Calculated properties

## Ag$_3$Sb in Pmm2
PBE results
density: 9.17 g/cm^3
E$_{compound}$ − E$_{competing}$ phases: 76 meV/atom
E$_{coh}$ per atom: 2.49 eV/atom
density of states at the Fermi level: 0.30 per eV per atom
experiment: density 9.74 g/cm³ (dyscrasite)

## LiLuSiSe$_4$ in Pmn2$_1$
r²SCAN+rVV10 results
density: 5.09 g/cm^3
E$_{compound}$ − E$_{competing}$ phases: 203 meV/atom
E$_{coh}$ per atom: 4.22 eV/atom

## CaAuAs in P6$_3$/mmc
r²SCAN+rVV10 results
density: 7.86 g/cm^3
E$_{compound}$ − E$_{competing}$ phases: -115 meV/atom
E$_{coh}$ per atom: 4.01 eV/atom
density of states at the Fermi level: 0.03 per eV per atom

## CaWN$_2$ in P6$_3$/mmc
PBE results
density: 9.19 g/cm^3
E$_{coh}$ per atom: 6.13 eV/atom

## TiNbSe2 in P-3m1
r2SCAN results
density: 7.12 g/cm^3
E$_{compound}$ − E$_{competing}$ phases: 148 meV/atom
E$_{coh}$ per atom: 5.00 eV/atom
density of states at the Fermi level: 0.66 per eV per atom

## VBrCl$_2$ in P$\bar{1}$
r²SCAN+U results
density: 3.17 g/cm^3
E$_{compound}$ − E$_{competing}$ phases: 1 meV/atom

## Sr2Ca2Fe4O11 in C2
r²SCAN+U results
density: 4.81 g/cm^3
E$_{compound}$ − E$_{competing}$ phases: 57 meV/atom

## RbHgRhCl$_6$ in Imma
r²SCAN+rVV10 results
density: 3.92 g/cm^3
E$_{compound}$ − E$_{competing}$ phases: 113 meV/atom
E$_{coh}$ per atom: 2.82 eV/atom

## Ni$_9$O$_{10}$ in P$\bar{1}$
r²SCAN+U results
density: 6.39 g/cm^3
E$_{compound}$ − E$_{competing}$ phases: 39 meV/atom

## Mn$_3$Fe$_3$Si$_2$P in P$\bar{6}$2m
r2SCAN results
density: 6.58 g/cm^3
E$_{compound}$ − E$_{competing}$ phases: -19 meV/atom
E$_{coh}$ per atom: 4.48 eV/atom
density of states at the Fermi level: 0.42 per eV per atom

## Li$_5$Mn$_3$Sb$_4$ in P$\bar{4}$3m
r2SCAN results
density: 4.21 g/cm^3
E$_{coh}$ per atom: 2.81 eV/atom
density of states at the Fermi level: 0.195 per eV per atom

## P2S2F3 in Cm
r²SCAN+D4 results
density: 2.25 g/cm^3
E$_{compound}$ − E$_{competing}$ phases: 83 meV/atom

## HfMn3Rh4 in Im-3m
r2SCAN results
density: 10.58 g/cm^3
E$_{compound}$ − E$_{competing}$ phases: -32 meV/atom
E$_{coh}$ per atom: 5.38 eV/atom
density of states at the Fermi level: 0.49 per eV per atom

## V$_2$O$_4$·H$_2$O in Fmm2
r2SCAN results
density: 2.85 g/cm^3
E$_{compound}$ − E$_{competing}$ phases: 146 meV/atom
E$_{coh}$ per atom: 5.10 eV/atom

## hcp yttrium(III) hydride in P6$_3$cm
r2SCAN results
density: 3.99 g/cm^3
E$_{compound}$ − E$_{competing}$ phases: -73 meV/atom
E$_{coh}$ per atom: 3.50 eV/atom
experiment: YH3 (hexagonal, P-3c1): density 3.946 g/cm³

## CsFeF$_4$ in I$\bar{4}$2m
r2SCAN results
density: 3.08 g/cm^3
E$_{compound}$ − E$_{competing}$ phases: 134 meV/atom
E$_{coh}$ per atom: 4.18 eV/atom